rhombohedral Mg2GaSbO6 (space group R3), at 600 K
functional: r2SCAN
lattice thermal conductivity κL of an individual 100 nm crystallite along the a axis: 4.0 W/m-K
κL along b in a single 100 nm grain: 4.0 W/m-K
lattice thermal conductivity κL of an individual 100 nm crystallite along the c axis: 4.2 W/m-K

glaserite-type K3NaCr2O8, p-type carriers
functional: r²SCAN with spin–orbit coupling
remark: The holes are so heavy that they may hop rather than move in bands, which the calculation assumes
S (300 K, doping 1e+18 cm⁻³): 804 μV/K
S (300 K, doping 1e+19 cm⁻³): 605 μV/K
S (300 K, doping 1e+20 cm⁻³): 407 μV/K
S (300 K, doping 1e+21 cm⁻³): 210 μV/K

rhombohedral Tl2Sr(SeO4)2 (space group R-3m), p-type carriers
functional: r²SCAN with spin–orbit coupling
S (600 K, doping 1e+18 cm⁻³): 847 μV/K
S (600 K, doping 1e+19 cm⁻³): 649 μV/K
S (600 K, doping 1e+20 cm⁻³): 450 μV/K
S (600 K, doping 1e+21 cm⁻³): 252 μV/K

orthorhombic Nb2Co7 (space group Fmmm)
functional: r2SCAN
Nb local moment: -0.29 μB